Simulation summary

VS (Pnma), -2.4% biaxial strain in the (010) plane, other dimensions held / MGGAC / mean density of states in a window of roughly ±0.2 eV centred on E$_F$ 0.801 states/eV per atom
TaHfSe$_4$ (P$\bar{3}$m1), +1.5% (0001) biaxial strain, out-of-plane dimension fixed / LDA / mean density of states in a window of roughly ±0.2 eV centred on E$_F$ 0.437 states/eV per atom
Ga$_2$Cu$_2$YBa (P$\bar{3}$m1), -2.4% strain applied along the [1$\bar{1}$00] axis / GGA-PBEsol / mean density of states in a window of roughly ±0.2 eV centred on E$_F$ 0.724 states/eV per atom / energy difference ΔE with respect to the unstrained lattice 2.911 meV per atom / uniaxial stress σ (positive in tension) -1.896 GPa
Cu$_2$Cd$_3$Ca$_2$ (C2/m), +1.6% (001) biaxial strain, out-of-plane dimension fixed / r²SCAN / mean density of states in a window of roughly ±0.2 eV centred on E$_F$ 0.447 states/eV per atom / energy difference ΔE with respect to the unstrained lattice 3.612 meV per atom / average of the two in-plane principal stresses (tension taken as positive) 1.711 GPa